DFT results

Q: What does LDA give for the (001) surface of SrGeSe3 (space group C2/m) (4.7 Å film) (remark: doubtful: it includes the strain energy of another functional's geometry)?
A: The surface energy is 0.3 J/m².

Q: What does HSE give for the Ba3Pt7Ga2(100) surface (space group C2/m, monoclinic) (thickness t = 4.6 Å) (remark: doubtful: it includes the strain energy of another functional's geometry)?
A: The surface energy is 0.9 J/m².